CuMn2CrO6 in P1 was studied in r2SCAN+U, where its one-dimensional rms displacement of Cu atoms at 298 K equals 0.071 Å, its one-dimensional rms displacement of Mn atoms at 298 K equals 0.060 Å, its one-dimensional rms displacement of Cr atoms at 298 K equals 0.058 Å and its one-dimensional rms displacement of O atoms at 298 K equals 0.071 Å.

Within r2SCAN+rVV10, Sr3Bi2 in R-3, #148 is found to have a one-dimensional rms displacement of Sr atoms at 298 K of 0.123 Å and a one-dimensional rms displacement of Bi atoms at 298 K of 0.111 Å.

Within r2SCAN, La3In5O12 in Ia-3d, #230 is found to have a one-dimensional rms displacement of La atoms at 298 K of 0.073 Å, a one-dimensional rms displacement of In atoms at 298 K of 0.073 Å and a one-dimensional rms displacement of O atoms at 298 K of 0.086 Å.

SrBr2 in Pnma was studied in r2SCAN+rVV10, where its one-dimensional rms displacement of Sr atoms at 298 K equals 0.131 Å and its one-dimensional rms displacement of Br atoms at 298 K equals 0.138 Å.